Calculated properties

bare Cu(111) slab, (cyclopentadienyl)tris(dimethylamido)hafnium adsorbed on a full inhibitor layer of butanoic acid (bound by nPrCOOH → C4H7O2* + ½ H2; 6.1 per nm²), 1.48 nm² cell by optB88-vdW//r²SCAN+rVV10 (remark: not checked against measurements) => molecular adsorption energy (negative if bound) -0.75 eV
(001)-oriented monoclinic HfO2 with an aminated surface of 3.8 NH2 bridges and 3.8 OH bridges per nm², reaction [C6H6N]* + HfCl4 → Cl* + [C6H6N]HfCl3 at a full inhibitor layer of aniline (bound by aniline + NH2* → C6H6N* + NH3; 3.8 per nm²), 1.06 nm² cell, gas at 10 Pa by transition-state theory on rev-vdW-DF2//r²SCAN+rVV10 (remark: not checked against measurements; in the adsorbed product the ligand only bridges to the surface; the slab has a lower form; with estimated vibrations) => Arrhenius activation energy for desorption of the gaseous product at 250 °C 1.04 eV, decadic logarithm of the rate constant for release of the gaseous product from the surface in s⁻¹ at 250 °C 9.3
bare TiN(100), reaction Mo(cht)(CO)3 → C10H7MoO3* + H* (by C-H scission, on the surface's metal atoms; Mo(cht)(CO)3 = tricarbonyl(cycloheptatriene)molybdenum) at a full inhibitor layer of acetylacetone (enol) (bound by Hacac → C5H7O2* + ½ H2; 3.4 per nm²), 1.78 nm² cell, gas at 10 Pa by transition-state theory on optB88-vdW//r²SCAN+rVV10 (remark: not checked against measurements; from a constrained structure, not a true saddle; its electronic state is in doubt; with estimated vibrations) => log10 of the first-order rate constant for reaction of the adsorbed species, in s⁻¹, at 250 °C -36.9
hydroxylated monoclinic ZrO2(-111), with 4.5 bridging OH per nm², carrying the product of Ru(chd)(CO)3 → Ru(chd)(CO)2* + CO, H2 adsorbed, 1.33 nm² cell, gas at 10 Pa by transition-state theory on optB88-vdW//r²SCAN+rVV10 (remark: not checked against measurements) => common logarithm of the fraction of sites occupied by the intact molecule at equilibrium at 250 °C, disregarding reactions -7.6
Ru(0001), with a full layer of H in fcc hollows, reaction RuCp2 → C10H9Ru* + H* (by C-H scission; RuCp2 = bis(cyclopentadienyl)ruthenium), 1.01 nm² cell by optB88-vdW//r²SCAN+rVV10 (remark: r2SCAN+rVV10 missed its lab check on barriers) => energy barrier with respect to the adsorbed state 1.59 eV, TS energy relative to separated reactants 0.92 eV
Si(100)-(2×1), with one H on each dimer atom, carrying the product of MoOF4 → MoOF4* (with new covalent bonds, with further changes of bonds), reaction MoF4(μ-O)* + H2 → MoHF3(μ-O)* + HF, 1.18 nm² cell, gas at 10 Pa by transition-state theory on rev-vdW-DF2//r²SCAN+rVV10 (remark: not checked against measurements; a higher saddle may lie on the way; other bonds change too; the precursor's own reaction is doubtful; the saddle may be that of another motion) => common logarithm of the net per-site reaction rate in s⁻¹ at 150 °C, competition from other reactions ignored -4.4, common logarithm of the net per-site reaction rate in s⁻¹ at 250 °C, competition from other reactions ignored -2.7, common logarithm of the net per-site reaction rate in s⁻¹ at 350 °C, competition from other reactions ignored -1.5, common logarithm of the net per-site reaction rate in s⁻¹ at 450 °C, competition from other reactions ignored -0.7
bare Ir(111) slab, MoCl5 adsorbed on a full inhibitor layer of aniline (bound by aniline → aniline*; 1.3 per nm²), 1.59 nm² cell by r²SCAN+rVV10 => shortest adsorbate–surface Cl–Ir distance (Cl of the adsorbate, Ir of the surface) 2.44 angstrom, shortest adsorbate–surface Mo–Ir distance (Mo of the adsorbate, Ir of the surface) 2.32 angstrom, vertical distance of the precursor's Mo above the undisturbed layer's highest heavy atom 0.3 angstrom, net Bader charge of the adsorbed molecule -1.00 e
Si0.5Ge0.5(100)-(2×1) slab with one H adsorbed on each atom of the surface dimers, reaction Ge-H* + B2H6 → Ge-B2H5* + H2, 1.22 nm² cell by ωB97M-V//r²SCAN+rVV10 with a CCSD(T) cluster correction (remark: r2SCAN+rVV10 missed its lab check on barriers; one random arrangement of the alloy; other bonds change too) => TS energy relative to separated reactants 1.25 eV
wurtzite CoO(0001) with 5.7 bridging OH per nm² (a model of cobalt's native oxide), reaction O-H* + Mo(C6H6)2 → O-Mo(C6H6)(C6H6·H)*, 1.40 nm² cell by HSE06-D3(BJ)//r²SCAN+rVV10 (remark: r2SCAN+rVV10 missed its lab check on barriers; a lower path may exist; a structure isn't fully relaxed) => TS energy relative to separated reactants 1.06 eV
amorphous MoO3 with 4.1 OH per nm² (a model of molybdenum's native oxide), reaction O-H* + MoO2Cl2 → O-MoO2Cl* + HCl at a full inhibitor layer of bis(dimethylamino)dimethylsilane (bound by SiMe2(NMe2)2 + H* → SiC4H12N* + C2H7N; 2.0 per nm²), less one molecule per cell,, 1.46 nm² cell by r²SCAN+rVV10 (remark: not checked against measurements; one patch of a glass that a learned potential made) => TS energy relative to separated reactants -0.27 eV, energy barrier with respect to the adsorbed state 0.49 eV, transition-state destabilization by the inhibitor (positive if raised), inhibited minus uninhibited surface at their respective best sites -0.29 eV, reaction energy before product desorption, relative to the separated reactants -0.64 eV, reaction energy to the fully separated products, referenced to the separated reactants -0.35 eV
hydroxyl-covered hexagonal La2O3(0001) (OH coverage 10.0 nm⁻²), reaction O-H* + Hf(NMe2)4 → O-Hf(NMe2)3* + HNMe2 (Hf(NMe2)4 = tetrakis(dimethylamido)hafnium) at a full inhibitor layer of butanethiol (bound by BuSH + OH* → C4H9S* + H2O; 5.8 per nm²), 1.20 nm² cell, gas at 10 Pa by transition-state theory on HSE06-D3(BJ)//r²SCAN+rVV10 (remark: not checked against measurements; from a constrained structure, not a true saddle; the slab has a lower form; the surface has many forms, and lower ones may exist; with estimated vibrations) => log10 of the first-order rate constant for reaction of the adsorbed species, in s⁻¹, at 250 °C -92.6
bare Mo(110) slab, reaction C2H5O* → C2H4O + H* at a full inhibitor layer of ethanol (bound by EtOH → C2H5O* + ½ H2; 5.9 per nm²), 1.54 nm² cell by transition-state theory on r²SCAN+rVV10 (remark: this method missed its lab check on layers' densities and losses; the initial surface has a lower form; the loss may only thin the layer; with estimated vibrations) => common logarithm of the net per-site reaction rate in s⁻¹ at 150 °C, competition from other reactions ignored -4.6, common logarithm of the net per-site reaction rate in s⁻¹ at 250 °C, competition from other reactions ignored -0.4, common logarithm of the net per-site reaction rate in s⁻¹ at 350 °C, competition from other reactions ignored 2.3, common logarithm of the net per-site reaction rate in s⁻¹ at 450 °C, competition from other reactions ignored 4.3
native-oxide-model Ru(0001) (disordered RuO2 layer, 3.8 OH per nm²) paired against amorphous SiO2 with an OH coverage of 4.1 nm⁻², initial uptake of dimethylbis(methylcyclopentadienyl)hafnium with no inhibitor, precursor at 10 Pa by transition-state theory on rev-vdW-DF2//r²SCAN+rVV10 (no better than guessing on published processes) (remark: this method missed its lab check on sticking probabilities; first steps on ideal surfaces, not a film's selectivity; one patch of a glass that a learned potential made; the limits are for a further step that takes 1 s or no time; the slab has a lower form; this approach missed its lab check on selectivity; uptake on oxidised Ru may be too high) => lower limit of the base-10 logarithm of the rate of uptake on oxidised Ru relative to that on SiO2 at 350 °C 0.9, upper estimate of the log10 relative uptake rate, surface-oxidized Ru versus SiO2, at 350 °C 2.9
amorphous Al2O3 with 7.2 OH per nm², reaction O-H* + MoO2Cl2 → O-MoO2Cl* + HCl at a full inhibitor layer of (dimethylamino)dimethyl(3,3,3-trifluoropropyl)silane (bound by SiMe2(C2H4CF3)(NMe2) + H* → SiC5H10F3* + C2H7N; 1.8 per nm²), less one molecule per cell,, 1.11 nm² cell, gas at 10 Pa by transition-state theory on rev-vdW-DF2//r²SCAN+rVV10 (remark: not checked against measurements; one patch of a glass that a learned potential made; the slab has a lower form; with estimated vibrations) => common logarithm of the net per-site reaction rate in s⁻¹ at 250 °C, competition from other reactions ignored 4.1, common logarithm of the net per-site reaction rate in s⁻¹ at 400 °C, competition from other reactions ignored 3.4, common logarithm of the net per-site reaction rate in s⁻¹ at 550 °C, competition from other reactions ignored 2.7
amorphous WO3 with 4.1 OH per nm² (a model of tungsten's native oxide), MoO2Cl2 adsorbed on a full inhibitor layer of butylphosphonic acid (bound by BuPO3H2 + OH* → PC4H10O3* + H2O; 1.4 per nm²), less one molecule per cell,, 1.46 nm² cell by transition-state theory on HSE06-D3(BJ)//r²SCAN+rVV10 (remark: not checked against measurements; one patch of a glass that a learned potential made; with estimated vibrations) => kB T² d ln k_des/dT for molecular desorption at 400 °C 0.91 eV, log10(k_des/s⁻¹) for molecular desorption at 250 °C 9.1, log10(k_des/s⁻¹) for molecular desorption at 400 °C 11.1, log10(k_des/s⁻¹) for molecular desorption at 550 °C 12.3
amorphous Si3N4 surface with 4.3 NH2 nm⁻² and 4.3 NH nm⁻², reaction [C2H4S2]H* + Ru(EtCp)2 → [C2H4S2]Ru(EtCp)* + EtCpH (Ru(EtCp)2 = bis(ethylcyclopentadienyl)ruthenium) at a full inhibitor layer of 1,2-ethanedithiol (bound by ethanedithiol + NH2* → C2H5S2* + NH3; 3.4 per nm²), less one molecule per cell,, 1.16 nm² cell by r²SCAN+rVV10 (remark: one patch of a glass that a learned potential made; the reference layer relaxed to a lower form; the slab has a lower form) => length of the reacting H–C bond in the transition-state structure 1.47 angstrom, length of the reacting Ru–S bond in the transition-state structure 2.35 angstrom, length of the reacting S–H bond in the transition-state structure 1.60 angstrom, transition-state Ru···C separation, minimum of 5 reacting pairs 2.15 angstrom, reacting ruthenium–carbon distance at the transition state, longest of 5 3.14 angstrom
methylated amorphous SiO2 (a model of SiOCH), with 2.8 Si-CH3 and 1.4 OH per nm², carrying the product of O-H* + Ru(EtCp)(NC4H4) → O-Ru(EtCp)* + pyrrole, H2 adsorbed, 1.45 nm² cell by r²SCAN+rVV10 (remark: not checked against measurements; one patch of a glass that a learned potential made; the reference surface relaxed to a lower form; the slab may have a lower form) => molecular adsorption energy (negative if bound) -0.60 eV
bare Co(0001) slab, reaction MoCl5 → MoCl5* (between the inhibitors) at a full inhibitor layer of butylphosphonic acid (bound by BuPO3H2 → PC4H10O3* + ½ H2; 5.4 per nm²), less one molecule per cell,, 1.47 nm² cell by optB88-vdW//r²SCAN+rVV10 (remark: not checked against measurements; the inhibitors move aside, over an unknown barrier; the top may be a constrained point on the way into the layer) => TS energy relative to separated reactants -0.03 eV
bare W(110), reaction Mo(PhEt)2 → C16H19Mo* + H* (by C-H scission; Mo(PhEt)2 = bis(ethylbenzene)molybdenum) at a full inhibitor layer of aniline (bound by aniline → C6H6N* + ½ H2; 2.7 per nm²), 1.48 nm² cell by optB88-vdW//r²SCAN+rVV10 (remark: not checked against measurements; a structure isn't fully relaxed) => TS energy relative to separated reactants 0.28 eV, transition-state destabilization by the inhibitor (positive if raised), inhibited minus uninhibited surface at their respective best sites 3.17 eV, reaction energy before product desorption, relative to the separated reactants -0.70 eV
pristine cubic TaN(100), distorted, reaction Mo(PhEt)2 → C16H19Mo* + H* (by C-H scission, with the H going to the surface's N; Mo(PhEt)2 = bis(ethylbenzene)molybdenum), 1.54 nm² cell by rev-vdW-DF2//r²SCAN+rVV10 (remark: r2SCAN+rVV10 missed its lab check on barriers; a higher saddle may lie on the way; a structure isn't fully relaxed; its electronic state is in doubt; the ideal slab's distortion is peculiar to this cell) => TS energy relative to separated reactants -0.53 eV
hydroxylated rutile SnO2(110) with terminal and bridging OH at 4.7 and 4.7 per nm² respectively, reaction O-H* + RuCp2 → O-Ru(C5H5)* + CpH (RuCp2 = bis(cyclopentadienyl)ruthenium), 1.29 nm² cell by HSE06-D3(BJ)//r²SCAN+rVV10 (remark: r2SCAN+rVV10 missed its lab check on barriers; an electron probably moves on adsorption; other bonds change too; sensitive to the slab's thickness) => energy barrier with respect to the adsorbed state 1.87 eV
amorphous TiO2 with 4.1 OH per nm², carrying the product of O-H* + RuCpEt(CO)2 → O-Ru(C5H5)(CO)2* + C2H6, H2 adsorbed, 1.46 nm² cell by r²SCAN+rVV10 (remark: one patch of a glass that a learned potential made) => shift in the slab cell's dipole moment caused by adsorption (positive end towards vacuum counted as positive) -0.03 e Å, adsorption-energy ZPE correction 0.06 eV, ΔS_ads (harmonic, 250 °C, 1 bar) -80 J/(mol K)
OH-terminated disordered RuO2 layer on Ru(0001) at 3.8 OH/nm², modelling native ruthenium oxide, reaction O-H* + Ru(EtCp)2 → O-Ru(EtCp)* + EtCpH (Ru(EtCp)2 = bis(ethylcyclopentadienyl)ruthenium) at a full inhibitor layer of pyridine (bound by pyridine → pyridine*; 1.9 per nm²), 1.57 nm² cell, gas at 10 Pa by transition-state theory on r²SCAN+rVV10 (remark: not checked against measurements; an unconfirmed saddle; one patch of a glass that a learned potential made; the reference layer relaxed to a lower form; with estimated vibrations) => log10(ν / s⁻¹) of the reaction out of the adsorbed state at 250 °C 12.6, log10 of the first-order rate constant for reaction of the adsorbed species, in s⁻¹, at 250 °C -3.7
GaN(0001) with 3/4 ML OH and 1/4 ML H2O on the top-layer Ga atoms, full inhibitor layer of aniline (bound by aniline + OH* → C6H6N* + H2O), 1.05 nm² cell, 2.9 molecules per nm² by HSE06-D3(BJ)//r²SCAN+rVV10 (remark: r2SCAN+rVV10 missed its lab check on layers' densities and losses; sensitive to the site; some protons have moved; the slab has a lower form; this layer may not form) => average reaction energy per molecule -0.04 eV